Calculated properties

## alpha-aluminum(III) oxide (R-3c), substitutional N on the O site (N(O)), spin magnetic moments of 0 and 1 μB in charge states +3 and +2, respectively
HISS results
remark: it has rearranged away from the named sites; this method missed its lab check
transition level above valence band (+3/+2): 1.54 eV
transition level below conduction band (+3/+2): 7.91 eV

## ZB gallium monoarsenide, Ga-Zn pair (Ga(As)–Zn(Ga)), lowest-energy configuration for each charge state
HSE06 results
remark: the spin is unsure
transition level above valence band (+1/0): 0.10 eV
pressure coefficient of the transition level's height above the valence band (+1/0): -14 meV/GPa
pressure coefficient of the transition level's depth below the conduction band (+1/0): 131 meV/GPa

## YAl3N4 (Cm), Li on Y's site, an ordered alloy
DD-RSH-CAM results
remark: a charge may not be stable; not converged with the cell's size
transition level above valence band (0/-1): 2.33 eV
transition level below conduction band (0/-1): 1.93 eV

## ordered Mg0.75Cd0.25Te (P-43m), substitutional Ir on the Cd site (Ir(Cd)), alloy with an ordered atomic arrangement
DD-RSH-CAM results
remark: spin-orbit coupling matters here, and is left out; less sure for a partly filled d or f shell; a charge may not be stable
transition level above valence band (+2/+1): 0.25 eV
transition level below conduction band (+2/+1): 3.11 eV

## InAlP2 (P-4m2), interstitial C
r²SCAN with HSE06 band edges results
remark: a lower state may be missing; a charge may not be stable
transition level above valence band (+2/+1): 0.18 eV
transition level below conduction band (+2/+1): 2.08 eV

## β-gallium sesquioxide, substitutional B on the Ga site (B(Ga)), at the 4i position with 4 O nearest neighbours at 1.85 Å on average
r²SCAN with HSE06 band edges + a polaron self-interaction correction results
remark: the host's gap may be too narrow
transition level above valence band (+1/0): 1.15 eV

## Se on S's site beside a vacancy of S across the layer in free-standing monolayer 2H-MoS2
rev-vdW-DF2 results
remark: such values missed their lab check
transition level above valence band (0/-1): 1.61 eV
transition level below conduction band (0/-1): 0.12 eV
transition level relative to the vacuum level (0/-1): -4.55 eV

## S vacancy filled by NH3 in a freestanding 2H-WS2 monolayer
dielectric-dependent range-separated hybrid r²SCAN results
remark: the same atoms are lower as another defect; such values missed their lab check
transition level above valence band (+1/0): 0.67 eV
transition level below conduction band (+1/0): 2.25 eV
transition level relative to the vacuum level (+1/0): -5.76 eV
transition level above valence band (0/-1): 2.32 eV
transition level below conduction band (0/-1): 0.61 eV
transition level relative to the vacuum level (0/-1): -4.11 eV

## monoclinic zirconium(IV) oxide (P2_1/c), substitutional Bi on the Zr site (Bi(Zr)), spin magnetic moments of 0 and 1 μB in charge states +1 and 0, respectively
HISS results
remark: one charge is never the lowest (negative U); this method missed its lab check
transition level above valence band (+1/0): 2.70 eV
transition level below conduction band (+1/0): 3.43 eV

## hexagonal gallium mononitride, Al-vacancy pair (Al(Ga)–V(N)), spin magnetic moments of 1 and 0 μB in charge states +2 and +1, respectively
HSE06 results
remark: one charge is never the lowest (negative U); the pair isn't bound at some charges
transition level above valence band (+2/+1): 0.45 eV
transition level below conduction band (+2/+1): 2.76 eV

## 4H-carborundum, P-vacancy pair (P(Si)–V(Si)), lowest-energy configuration for each charge state
DD-r²SCAN results
remark: not checked against measurements
transition level above valence band (-1/-2): 2.54 eV
pressure coefficient of the transition level's height above the valence band (-1/-2): 7 meV/GPa
pressure coefficient of the transition level's depth below the conduction band (-1/-2): -4 meV/GPa

## c-boron nitride, substitutional C on the B site (C(B)), spin magnetic moments of 1 and 0 μB in charge states 0 and -1, respectively
HSE06 results
remark: one charge is never the lowest (negative U)
transition level above valence band (0/-1): 5.02 eV
transition level below conduction band (0/-1): 0.77 eV

## 2H-aluminium nitride, Hf-vacancy pair (Hf(Al)–V(N)), spin magnetic moments of 1 and 2 μB in charge states +1 and 0, respectively
r2SCAN results
remark: this method missed its lab check
transition level above valence band (+1/0): 2.75 eV
transition level below conduction band (+1/0): 2.16 eV

## cristobalite-like GeSe2 (I-42d), Be on Ge's site
DD-RSH-CAM results
transition level above valence band (0/-2): 1.32 eV
transition level below conduction band (0/-2): 1.53 eV

## indium gallium zinc oxide (P2/m), Al-O pair (Al(Zn)–O(i)), ordered-cation model, N↑ − N↓ equivalent to 0 μB at q = +1 and 1 μB at q = 0, q = +1 not in its lowest-energy configuration but a metastable one
DD-r²SCAN results
remark: one charge is never the lowest (negative U)
transition level above valence band (+1/0): 2.44 eV
transition level below conduction band (+1/0): 1.64 eV

## rhombohedral Bi2Se3 (R-3m), F on Se's site, on the 6c site with 3 Bi neighbours at a mean 2.85 Å
HSE06 + a hydrogenic model with r²SCAN's band mass results
remark: spin-orbit coupling matters here, and is left out; this method missed its lab check
transition level above valence band (+1/0): 0.84 eV
transition level below conduction band (+1/0): 0.00 eV

## zinc-blende gallium monophosphide, H interstitial (H(i)), net spin moment: 0 μB for charge +1, 1 μB for charge 0, metastable defect configuration for charge 0
DD-r²SCAN results
remark: one charge is never the lowest (negative U)
transition level above valence band (+1/0): 1.72 eV
transition level below conduction band (+1/0): 0.64 eV

## cubic Y2O3 (Ia-3), Ca on Y's site, on the Y site with 6 O neighbours at a mean 2.28 Å, net spin 1 μB at charge 0 and 0 μB at charge -1
HSE06 results
remark: the same atoms are lower as another defect
transition level above valence band (0/-1): 0.61 eV
transition level below conduction band (0/-1): 5.05 eV

## (Al_WV_Se) pair in suspended monolayer 2H-WSe2
dielectric-dependent range-separated hybrid r²SCAN results
remark: such values missed their lab check
transition level above valence band (-1/-2): 2.43 eV
transition level below conduction band (-1/-2): 0.15 eV
transition level relative to the vacuum level (-1/-2): -3.34 eV

## additional zirconium atom in the amorphous Si3N4 matrix, average of the lowest-energy sites of the cells
r²SCAN+rVV10 on r²SCAN geometries results
remark: not checked against measurements; a learned potential made the glass; the guest binds to a flaw of the glass in some cells
transition level above valence band (+4/+2): 0.43 eV
transition level above valence band (+2/0): 1.32 eV

## Ga7AlAs8 (F-43m), Ba on Al's site, an ordered alloy
DD-RSH-CAM results
remark: spin-orbit coupling matters here, and is left out; this method missed its lab check
transition level above valence band (+1/0): 0.30 eV
transition level below conduction band (+1/0): 1.40 eV
transition level above valence band (0/-1): 0.79 eV
transition level below conduction band (0/-1): 0.91 eV

## ordered Mg0.5Zn0.5O (Pmc2_1), substitutional Rh on the Zn site (Rh(Zn)), alloy with an ordered atomic arrangement
G₀W₀@r²SCAN + r²SCAN relaxation energies results
remark: less sure for a partly filled d or f shell; a charge may not be stable; an unsure finite-size correction; the host's gap may be too narrow; not converged with the cell's size; not checked against measurements
transition level above valence band (+3/+2): 0.15 eV

## ordered Ga0.25Al0.75P (P-43m), substitutional Ca on the Al site (Ca(Al)), alloy with an ordered atomic arrangement
DD-RSH-CAM results
remark: not converged with the cell's size; a lower state may be missing; this method missed its lab check
transition level above valence band (0/-1): 0.55 eV
transition level below conduction band (0/-1): 1.91 eV

## baddeleyite-type hafnium(IV) oxide, Sc-Cu pair (Sc(Hf)–Cu(i)), spin magnetic moments of 1 and 0 μB in charge states +1 and 0, respectively
DD-r²SCAN results
transition level above valence band (+1/0): 3.44 eV
transition level below conduction band (+1/0): 3.14 eV